Computed values

## H adatom on Ru(0001) precovered with 3.8 CO per nm², cell cross-section 1.59 nm^2
rev-vdW-DF2 results
net Bader charge on the adsorbate: -0.25 e
work function change on adsorption: 0.00 eV
highest harmonic wavenumber of the adsorbate: 1104 cm-1

## Rh(CF3C(O)CC(CF3)O)(CO)2/Rh(111)
rev-vdW-DF2 results
net Bader charge on the adsorbate: -1.09 e
work function change on adsorption (one adsorbate per 1.57 nm²): 0.55 eV
highest harmonic wavenumber of the adsorbate: 1835 cm-1

## SiCl4 adsorbed on bare C54-TiSi2(001), coverage 0.64 per nm², intact
r2SCAN+rVV10 results
remark: the thin slab distorts; the surface is metastable, as it has a lower form; at best metastable, as a reacted form is lower in r2SCAN+rVV10
net Bader charge on the adsorbate: -0.10 e
work function change on adsorption: -0.37 eV

## Cl2 on the dehydroxylated, siloxane-bridged α-quartz SiO2(0001) surface, molecularly adsorbed at 0.70 per nm²
r2SCAN+rVV10 results
net Bader charge on the adsorbate: 0.01 e
vacuum level shift on adsorption: 0.01 eV

## SiHI/MoSi2(10-11) (hexagonal phase, Si termination)
rev-vdW-DF2 results
remark: the surface itself rearranges; some starts fell apart, so it may be short-lived
net Bader charge on the adsorbate: -0.10 e
work function change on adsorption (one adsorbate per 1.07 nm²): -0.22 eV
highest harmonic wavenumber of the adsorbate: 2103 cm-1

## NH3 on AlN(0001) with 75% of top Al sites capped by OH and 25% by H2O, molecularly adsorbed at 1.00 per nm²
r2SCAN+rVV10 results
remark: the slab has an unscreened polarization field; the surface is metastable, as it has a lower form; at best metastable, as a reacted form is lower in r2SCAN+rVV10
net Bader charge on the adsorbate: 0.05 e
vacuum level shift on adsorption: -0.27 eV

## atomic O adsorbed on fluorinated monoclinic ZrO2(-111), with 18.0 F per nm², coverage of 0.75 × 10¹⁴ cm⁻²
r2SCAN+rVV10 results
remark: the surface is metastable, as it has a lower form; a bond of the surface opens
net Bader charge on the adsorbate: -0.66 e
vacuum level shift on adsorption: -0.19 eV
magnitude of the adsorbate's Hirshfeld spin moment: 0.00 μB

## B2H6 adsorbed on OH-terminated amorphous Al2O3 (7.2 OH nm⁻²), molecularly adsorbed at 0.90 per nm²
r2SCAN+rVV10 results
remark: one small patch, and a learned potential made the glass; the surface is metastable, as it has a lower form; at best metastable, as a reacted form is lower in r2SCAN+rVV10
net Bader charge on the adsorbate: -0.02 e
vacuum level shift on adsorption: 0.11 eV